orthorhombic Cs2CrBrCl5 (space group #42) by HSE06 hybrid DFT => theoretical minimum direct band gap 0.28 eV
monoclinic Cu2HgSnTeSe3 (space group #8) by HSE06 hybrid DFT => theoretical minimum direct band gap 0.29 eV, theoretical band gap including spin-orbit coupling 0.19 eV, theoretical Eg^dir (with SOC) 0.19 eV